Calculated properties

tetragonal GaAlSb2 (space group #115), Gd at the Al position (Gd_Al), alloy with an ordered atomic arrangement
functional: DD-RSH-CAM
only stable charge state: 0.00 e

Br/Si(111) at a coverage of one Br on every top-layer Si atom, etch step (*Si)3SiBr + HCl(g) → (*Si)2SiBrCl + *SiH (HCl breaking the Si-Si back bond), periodic slab with a lateral area of 1.15 nm²
functional: transition-state theory on RPBE//r2SCAN+rVV10
remark: r2SCAN+rVV10 missed its lab check on barriers
log10 of the reaction rate per free site in s⁻¹ from the gas phase at 1 Torr and 25 °C: -69.7
log10 of the reaction rate per free site in s⁻¹ from the gas phase at 1 Torr and 250 °C: -38.9
log10 of the reaction rate per free site in s⁻¹ from the gas phase at 1 Torr and 600 °C: -22.4

orthorhombic nickel trialuminide (NiAl3) (space group #62), cementite-type structure, axes c < a < b, in tension along [100], other stresses relaxed
functional: r²SCAN
remark: this method missed its lab check
ideal tensile strength (first maximum of the true stress): 13.3 GPa
ideal strength to Young's modulus ratio: 0.080

H interstitial near the o-Hf0.5Zr0.5O2(100)/a-Al2O3 interface, d = 3.5 Å from interface 1 into a-Al2O3, bonding: 1 O (q = +1), 2 Al (q = -1)
functional: TASK
remark: one site in one model; one charge is only metastable; its depth differs with its charge; the same calculation in HSE06 missed its lab check
trap level Et(+1/0) referenced to EV of orthorhombic Hf0.5Zr0.5O2: 5.29 eV

β-Ga2O3 (space group C2/m), Fe on Ga's site next to Zn on Ga's site, charge +1, spin 3/2, on the Ga site with 4 O at a mean 1.84 Å and the Ga site with 6 O at a mean 2.00 Å, about C1 symmetry, nucleus: Ga with 6 O at 1.91 to 2.11 Å, 3.09 Å from the atom with the most spin
functional: HSE06
remark: the ground state is unsure; the isotropic part lacks core polarization
gallium-69 contact hyperfine constant: 8.49 MHz
dipolar hyperfine coupling T(⁶⁹Ga) (A∥ = A_iso + 2T): 1.08 MHz

α-cristobalite SiO2(101) with 4.9 single silanols per nm², etch step (*CH2)2(*O)SiF + H(g) → (*CH2)2SiF• + *OH (H• breaking the Si-O back bond, from the O side; CH2 in place of two of the site's O neighbours), 1.63 nm² cell
functional: r2SCAN+rVV10
ΔZPE‡ (relative to the adsorbed state): 0.02 eV
vibrational zero-point correction to the saddle-point energy relative to the infinitely separated reactants: 0.05 eV
zero-point contribution to the adsorption energy of the reactant: 0.03 eV
ZPE correction to the reaction energy (separated reactants → product): 0.22 eV

Ti(N(CH3)2)3Cp adsorbed on Si-terminated C54-TiSi2(111) precovered with 7.7 CH3 per nm², 1.82 nm² cell
functional: rev-vdW-DF2
remark: this method missed its lab check on clean surfaces
formation energy E_f with respect to Ti(N(CH3)2)3Cp(g): -0.64 eV

a-GaZnO (Ga:Zn = 1:1), O atom (bonded to 2 Ga and 1 Zn; 3.27 Å from the defect) at an O vacancy (charge +2; the missing O was bonded to 2 Ga and 1 Zn; nearest metals Zn at 1.8 Å, Ga at 2.0 Å, Ga at 2.4 Å, Ga at 3.0 Å and Zn at 3.2 Å)
functional: LAK on r2SCAN geometries
remark: such values missed their lab check; a learned potential made the glass
¹⁷O quadrupolar coupling constant C_Q: 5.71 MHz

Pca2_1 Hf0.5Zr0.5O2 (100) slab in vacuum (3 cation layers), P ∥ c, alternating Hf/Zr planes, unpassivated
functional: r2SCAN+rVV10
remark: not checked against measurements; it may have no barrier to the lower form; only metastable
surface energy σ (mean of both faces): 2.2 J m-2
relative energy with the bulk monoclinic (P21/c) phase set to zero: 1232.3 meV per cation
energy relative to the most stable structure found for this film: 263 meV per cation
vacuum level (VL) offset of the +P face with respect to the −P face: -0.12 eV

the reaction AlH(CH3)2* → Al(CH3)2* + H* on Al/Ni-terminated NiAl(110) precovered with 7.5 CH3 per nm², 0.94 nm² cell
functional: r2SCAN+rVV10//rev-vdW-DF2
remark: the same calculation in rev-vdW-DF2 missed its lab check on clean surfaces' barriers; the layer rearranges into a higher form than its reference, and a lower one may exist; an adsorbed state may be short-lived; the layer rearranges into a lower form than its reference; the layer has a lower arrangement that the search missed; counts from the reactant's rearranged layer; the top may be too high, as its layer is in a higher form than the reactant's
reverse barrier height, Eb,rev, from products at infinite separation on the surface: 0.16 eV

(Mg, Hf)-codoped wurtzite AlN (25% and 25% of cation sites, respectively) with the dopants ordered into continuous columns parallel to c, relaxed lattice, Al24Mg12Hf12N48 simulation cell, single ferroelectric domain
functional: r²SCAN
remark: not checked against measurements
C11: 291 GPa
C12: 144 GPa
C13: 118 GPa
C33: 202 GPa
C44: 106 GPa

amorphous mixed oxide of indium, gallium and zinc in the atomic proportions 3:1:1, Ga atom (bonded to 5 O at 1.85 to 2.23 Å), quenched, defect-free, sample ID 7
functional: LAK on r2SCAN geometries
remark: such values missed their lab check; a learned potential made the glass
⁷¹Ga quadrupolar coupling constant C_Q: 13.6 MHz

orthorhombic (Pca2_1) ZrO2(001) ferroelectric capacitor with Mo(110) electrodes at zero bias, 8 cation planes thick, bcc Mo strained to fit the film, abrupt single-domain model, polarization counted from cubic fluorite, with 1/2 F added for each outermost cation at its top interface, at the bottom electrode
functional: PBEsol on r2SCAN+rVV10 geometries
remark: the same calculation in r2SCAN+rVV10 missed its lab check; includes any change in the interface's bonding
n-type Schottky barrier for P away from the electrode relative to P toward it: -0.01 eV

gaseous Pt(OH)2F4
functional: ωB97M-V//ωB97X-D3(BJ)
remark: the singlet is spin-contaminated, so the true gap may be twice this; strong spin-orbit coupling is left out
E(singlet) − E(triplet): 8.1 kJ/mol

Ga dangling bond with three N back-bonds plus an added O atom near the interface between Al2SiO5 and GaN(0001), d = 0.8 Å into GaN, interface 1: Ga-polar GaN(0001)/Al2SiO5
functional: r²SCAN
remark: one site in one model; a lower structure may be missing; the passivant also bonds to other atoms; includes a wider rearrangement of the stack; the same calculation in HSE06 missed its lab check
thermodynamic charge transition level ε(+1/0) referenced to the GaN valence band maximum: 0.14 eV
thermodynamic charge transition level ε(0/-1) referenced to the GaN valence band maximum: 0.61 eV

amorphous In-Ga-Zn oxide (In:Ga:Zn = 1:2:1), O atom (bonded to 2 In and 1 Ga; to 1 In, 1 Ga and 1 Zn without the defect; 2.78 Å from the defect) at an O vacancy holding one H (charge +1; as H on metal; the missing O was bonded to 1 In and 2 Zn; nearest metals Zn at 1.9 Å, In at 1.9 Å, Zn at 1.9 Å, Ga at 3.5 Å and Ga at 3.7 Å)
functional: r²SCAN
remark: such values missed their lab check; a learned potential made the glass; includes a lasting rearrangement of the glass
¹⁷O quadrupolar coupling constant C_Q: 4.54 MHz
asymmetry ηQ of the quadrupole coupling tensor: 0.39

monoclinic zirconia (space group #14), Cl–Si complex (Cl_O–Si_Zr), charge -1, at a 3-fold site of O, C1 symmetry, local vibrational mode: the only one, mainly a stretch of O-Si
functional: r²SCAN
remark: may lie within the host's longitudinal optical band
normalized kinetic energy distribution (KED) weight in the mode for a neighboring O atom 1.68 Å away from the defect's Si: 0.54
fractional contribution of the defect's silicon atom to the kinetic energy of the mode: 0.20
kinetic energy distribution (KED) fraction for one oxygen atom in the vicinity of the defect: 0.08

subsurface interstitial P under the Sc-terminated ScSi(010) surface, axes c < a < b, 1.7 P atoms/nm², most stable site 2.15 to 4.3 Å deep
functional: rev-vdW-DF2
h_P above the clean-surface top atomic plane: -3.32 angstrom
minimum P–Si interatomic distance: 2.33 angstrom
minimum P–Sc interatomic distance: 2.38 angstrom
partial charge on P from Bader analysis: -1.59 e

a-InZnO (In:Zn = 1:2), O atom (bonded to 2 In and 1 Zn; 3.77 Å from the defect) at an O vacancy with two H 4.3 Å away (charge 0; as two H on metals; the missing O was bonded to 4 In; the metals nearest to the vacant site are In at 2.2 Å, In at 2.7 Å, In at 2.7 Å, In at 2.9 Å and Zn at 3.0 Å)
functional: LAK on r2SCAN geometries
remark: such values missed their lab check; a learned potential made the glass; includes a lasting rearrangement of the glass
¹⁷O quadrupolar coupling constant C_Q: 3.68 MHz

Ge(100)-(2×1), with one H on each dimer atom, reaction Ge-H* + BCl3 → Ge-Cl* + BHCl2 (ligand's swap with surface hydrogen), 1.28 nm² cell
functional: r2SCAN+rVV10
ΔZPE‡ (transition state minus adsorbed state): 0.03 eV
ZPE contribution to the saddle-point energy relative to the separated reactants: 0.04 eV
ZPE contribution to the adsorption energy of the precursor state before reaction: 0.01 eV
difference in zero-point energy between the separated products and the separated reactants (products minus reactants): 0.03 eV

bare RuAl(110) surface, surface Al atom (bonded to 6 Ru and 3 Al, and to C and 2 Co of the adsorbate; level with the adsorbate-free surface's top heavy atom) beside intact adsorbed dicobalt hexacarbonyl tert-butylacetylene, adsorption density 1.00 nm⁻²
functional: PBEsol ΔSCF on r2SCAN+rVV10 geometries
remark: its lab check passed, but had no case like this; partly dissociated, with a bond stretched by over 18%; at best metastable, as a reacted form is lower
binding energy offset of the aluminum 2p3/2 photoemission peak from the substrate's own peak: 0.48 eV

a-InGaO (In:Ga = 1:2), 48 Ga atoms, quenched, defect-free, sample ID 6
functional: LAK on r2SCAN geometries
remark: such values missed their lab check; a learned potential made the glass
mean absolute ⁷¹Ga quadrupolar coupling constant C_Q over all sites: 18.9 MHz
⁷¹Ga QCC C_Q (mean magnitude over the 33 atoms with oxygen coordination number 4): 19.3 MHz
⁷¹Ga QCC C_Q (mean magnitude over the 14 atoms with oxygen coordination number 5): 17.2 MHz

rhombohedral germanium telluride (GeTe) (space group #160), polar rhombohedral structure, shear on the (10-11) plane along [-12-10], other stress components relaxed
functional: r²SCAN
Cauchy shear stress at 1.4% shear strain: 0.55 GPa
Cauchy shear stress at 2.4% shear strain: 0.95 GPa
Cauchy shear stress at 3% shear strain: 1.15 GPa
Cauchy shear stress at 3.5% shear strain: 1.35 GPa
Cauchy shear stress at 4.4% shear strain: 1.66 GPa
Cauchy shear stress at 5.2% shear strain: 1.97 GPa

aluminum (111) (clean starting surface, added bromine coverage 10.9 nm⁻²), recoil ejection of AlBr2 from the surface, AlBr2 given 1.834 eV along the outward surface normal as one unit, bound by 2 Al-Br bonds, Al 2.06 Å beneath the top atom, 0.83 nm² cell, T = 0 K, one MD run, leaving fragment counted as the kicked atoms and any ligands that stayed on them, without those that detached
functional: r2SCAN molecular dynamics
remark: may be off, as the trajectory didn't conserve energy well
surface-ward force on the departing fragment at 39.03 fs: 1.50 eV/Å
surface-ward force on the departing fragment at 89.67 fs: 1.44 eV/Å
surface-ward force on the departing fragment at 179.27 fs: 1.00 eV/Å
surface-ward force on the departing fragment at 522.1 fs: 0.21 eV/Å
surface-ward force on the departing fragment at 1133.74 fs: -0.23 eV/Å
surface-ward force on the departing fragment at 1285.68 fs: 0.20 eV/Å

uncovered (0001) face of cobalt, surface Co atom (bonded to 9 Co, and to C and O of the adsorbate; level with the adsorbate-free surface's top heavy atom; one of 3 alike) beside intact adsorbed tricarbonyl(1,3-cyclohexadiene)ruthenium, adsorption density 1.19 nm⁻²
functional: PBEsol ΔSCF on r2SCAN+rVV10 geometries
remark: its lab check passed, but had no case like this; about the mean of a spin-split line
binding energy offset of the cobalt 2p3/2 photoemission peak from the substrate's own peak: -0.11 eV

monoclinic hafnium oxide, Y–H complex (Y_Hf–H_i), defect charge -1, electron spin 1/2, point symmetry ~C1
functional: r2SCAN on HSE06 geometries
remark: this charge is never the stable one
net spin magnetization summed over all H sites: 0.01 electrons
net spin magnetization summed over all Hf sites: 0.64 electrons
net spin magnetization summed over all O sites: 0.35 electrons
net spin magnetization summed over all Y sites: 0.00 electrons

O vacancy with added F near the Al2O3/GaN(0001) interface, 1.1 Å into amorphous Al2O3 from interface 1 (Ga face, (0001), of GaN)
functional: HSE06
remark: one site in one model; shallow levels aren't counted; includes a wider rearrangement of the stack
stable charge state across the GaN band gap: 1 e

amorphous Na2Si2O5, one H2O molecule, at one cell's lowest site, centred 2.34 Å from the nearest atom of the undisturbed glass, closest contact H to O 1.58 Å
functional: r2SCAN on r2SCAN+rVV10 geometries
remark: not checked against measurements; a learned potential made the glass; for the intact gas, which may also react with the glass
solution energy E_sol (gas-phase reference, negative = bound): -1.14 eV

monoclinic Hf0.5Zr0.5O2, space group P21/c, with Ga on 9.38% and P on 9.38% of cation sites, σ = 0, single SQS configuration, Hf13Zr13Ga3P3O64
functional: PBEsol
remark: not checked against measurements
average ion-clamped dielectric constant ε∞: 4.82

rutile titanium dioxide, Al–vacancy complex (Al_Ti–V_O), charge +1, atom: Al with 5 O at 1.77 to 1.88 Å, part of the defect
functional: HSE06 ΔSCF on r2SCAN geometries
remark: such values missed their lab check, which had only other elements
Al 2p XPS chemical shift vs. Al on the Ti site (q = -1): -0.09 eV

near-interface O vacancy in a-SiO2/β-Ga2O3(010), z = 5.8 Å into a-SiO2 (z = 0 at interface 1), bonding neighbors: 2 Si
functional: TASK
remark: one site in one model; shallow levels aren't counted; includes a wider rearrangement of the stack
thermodynamically stable charge state with Fermi level at the valence band edge of β-Ga2O3: 2 e
preferred charge state for Fermi level at CBM (β-Ga2O3): 0.00 e

SiO2 layer on the 4H-SiC(11-20) surface, C atom (bonded to 1 C at 1.56 Å and 3 Si at 1.92 to 1.95 Å; 1.7 Å from the defect's centre; 2.4 Å into the 4H-SiC from the interface) at a Si vacancy (charge +1; spin moment 1 μB; 3.8 Å into the 4H-SiC from the interface) in a stack
functional: r2SCAN ΔSCF on HSE06 geometries
remark: atoms' shifts narrowly missed their lab check; one small model of the interface; the mean of any spin-split line; atoms move off their sites
C 1s XPS peak shift toward higher binding energy relative to the mean line inside defect-free 4H-SiC: 1.18 eV